DFT results

[r²SCAN] Fe3Pd (Fm-3m, cubic): magnetization M = 2.31 μ_B/atom